First-principles data

HSE predicts that V<sub>Sb</sub>-Be<sub>Ga</sub> in cubic GaSb (minimum-energy configuration at every charge state) (remark: not checked against measurements) has a lowest principal elastic dipole moment at charge +2 and E<sub>F</sub> = E<sub>v</sub> (positive sign: defect expands the lattice) of 5.2 eV, an intermediate principal value of the force dipole tensor (elastic dipole, positive for dilation of the crystal) in the +2 charge state, E<sub>F</sub> at the valence band top of 5.2 eV and an elastic dipole tensor, max. principal value (q = +2, E<sub>F</sub> at VBM, > 0 for expansion) of 6.4 eV.

r²SCAN gives interstitial K in BN (F-43m) (in the lowest form on its migration path) (remark: a rival form or path lies close; not checked against measurements) a lowest principal elastic dipole moment at charge +1 and E<sub>F</sub> = E<sub>v</sub> (positive sign: defect expands the lattice) of 20.2 eV, an intermediate principal value of the force dipole tensor (elastic dipole, positive for dilation of the crystal) in the +1 charge state, E<sub>F</sub> at the valence band top of 20.2 eV and an elastic dipole tensor, max. principal value (q = +1, E<sub>F</sub> at VBM, > 0 for expansion) of 101.8 eV.

r²SCAN predicts that Ga<sub>Si</sub>-B<sub>Si</sub> in quartz (SiO<sub>2</sub>) (P3<sub>2</sub>21, No. 154) (minimum-energy configuration at every charge state) (remark: the supercell may bias an open shell's anisotropy; not checked against measurements) has a lowest principal elastic dipole moment at charge -1 and E<sub>F</sub> = E<sub>v</sub> (positive sign: defect expands the lattice) of -4.5 eV, an intermediate principal value of the force dipole tensor (elastic dipole, positive for dilation of the crystal) in the -1 charge state, E<sub>F</sub> at the valence band top of -0.9 eV and an elastic dipole tensor, max. principal value (q = -1, E<sub>F</sub> at VBM, > 0 for expansion) of 2.7 eV.

DD-r2SCAN predicts that F<sub>O</sub>-F<sub>O</sub> in wurtzite BeO (P6<sub>3</sub>mc, No. 186) (minimum-energy configuration at every charge state) (remark: not checked against measurements) has a lowest principal elastic dipole moment at charge -2 and E<sub>F</sub> = E<sub>v</sub> (positive sign: defect expands the lattice) of 16.5 eV, an intermediate principal value of the force dipole tensor (elastic dipole, positive for dilation of the crystal) in the -2 charge state, E<sub>F</sub> at the valence band top of 18.5 eV and an elastic dipole tensor, max. principal value (q = -2, E<sub>F</sub> at VBM, > 0 for expansion) of 44.4 eV.

GGA-PBEsol gives interstitial Ca in Si2N2O (Cmc21) (in the lowest form on its migration path) (remark: not checked against measurements) a lowest principal elastic dipole moment at charge +2 and E<sub>F</sub> = E<sub>v</sub> (positive sign: defect expands the lattice) of -4.5 eV, an intermediate principal value of the force dipole tensor (elastic dipole, positive for dilation of the crystal) in the +2 charge state, E<sub>F</sub> at the valence band top of -2.4 eV and an elastic dipole tensor, max. principal value (q = +2, E<sub>F</sub> at VBM, > 0 for expansion) of 3.2 eV.

r²SCAN gives V<sub>Ca</sub>-Cd<sub>Ca</sub> in fluorite CaF<sub>2</sub> (ground-state configuration along the migration path) (remark: a rival form or path lies close; not checked against measurements) a lowest principal elastic dipole moment at charge -2 and E<sub>F</sub> = E<sub>v</sub> (positive sign: defect expands the lattice) of 8.7 eV, an intermediate principal value of the force dipole tensor (elastic dipole, positive for dilation of the crystal) in the -2 charge state, E<sub>F</sub> at the valence band top of 8.8 eV and an elastic dipole tensor, max. principal value (q = -2, E<sub>F</sub> at VBM, > 0 for expansion) of 8.8 eV.

HSE predicts that the Sb<sub>Ga</sub> defect in CuAu-I ordered In<sub>0.5</sub>Ga<sub>0.5</sub>As (P-4m2, No. 115) (chemically ordered alloy, most stable configuration at every charge state) (remark: not checked against measurements) has a lowest principal elastic dipole moment at charge +2 and E<sub>F</sub> = E<sub>v</sub> (positive sign: defect expands the lattice) of 3.8 eV, an intermediate principal value of the force dipole tensor (elastic dipole, positive for dilation of the crystal) in the +2 charge state, E<sub>F</sub> at the valence band top of 8.9 eV and an elastic dipole tensor, max. principal value (q = +2, E<sub>F</sub> at VBM, > 0 for expansion) of 8.9 eV.

HSE predicts that Ta<sub>Zr</sub>-Mg<sub>Zr</sub> in baddeleyite (ZrO<sub>2</sub>) (minimum-energy configuration at every charge state) (remark: not checked against measurements) has a lowest principal elastic dipole moment at charge -1 and E<sub>F</sub> = E<sub>v</sub> (positive sign: defect expands the lattice) of -8.6 eV, an intermediate principal value of the force dipole tensor (elastic dipole, positive for dilation of the crystal) in the -1 charge state, E<sub>F</sub> at the valence band top of -5.4 eV and an elastic dipole tensor, max. principal value (q = -1, E<sub>F</sub> at VBM, > 0 for expansion) of -3.2 eV.

HSEsol gives F on O's site next to Sc on Hf's site in monoclinic HfO2 (P21/c) (in its lowest form at each charge) (remark: the supercell may bias an open shell's anisotropy; not checked against measurements) a lowest principal elastic dipole moment at charge +1 and E<sub>F</sub> = E<sub>v</sub> (positive sign: defect expands the lattice) of -1.2 eV, an intermediate principal value of the force dipole tensor (elastic dipole, positive for dilation of the crystal) in the +1 charge state, E<sub>F</sub> at the valence band top of 0.0 eV and an elastic dipole tensor, max. principal value (q = +1, E<sub>F</sub> at VBM, > 0 for expansion) of 1.1 eV.

r²SCAN predicts that the Br<sub>i</sub> defect in A-La<sub>2</sub>O<sub>3</sub> (ground-state configuration along the migration path) (remark: not checked against measurements) has a lowest principal elastic dipole moment at charge -1 and E<sub>F</sub> = E<sub>v</sub> (positive sign: defect expands the lattice) of 27.4 eV, an intermediate principal value of the force dipole tensor (elastic dipole, positive for dilation of the crystal) in the -1 charge state, E<sub>F</sub> at the valence band top of 29.4 eV and an elastic dipole tensor, max. principal value (q = -1, E<sub>F</sub> at VBM, > 0 for expansion) of 33.9 eV.

HSEsol predicts that Ag on Zn's site next to a vacancy of O in wurtzite ZnO (P63mc) (in its lowest form at each charge) (remark: not checked against measurements) has a lowest principal elastic dipole moment at charge +1 and E<sub>F</sub> = E<sub>v</sub> (positive sign: defect expands the lattice) of 9.9 eV, an intermediate principal value of the force dipole tensor (elastic dipole, positive for dilation of the crystal) in the +1 charge state, E<sub>F</sub> at the valence band top of 12.0 eV and an elastic dipole tensor, max. principal value (q = +1, E<sub>F</sub> at VBM, > 0 for expansion) of 12.7 eV.

DD-r2SCAN predicts that Mg on Ga's site next to N on P's site in zinc-blende GaP (F-43m) (in its lowest form at each charge) (remark: not checked against measurements) has a lowest principal elastic dipole moment at charge -1 and E<sub>F</sub> = E<sub>v</sub> (positive sign: defect expands the lattice) of -9.9 eV, an intermediate principal value of the force dipole tensor (elastic dipole, positive for dilation of the crystal) in the -1 charge state, E<sub>F</sub> at the valence band top of -9.9 eV and an elastic dipole tensor, max. principal value (q = -1, E<sub>F</sub> at VBM, > 0 for expansion) of -7.2 eV.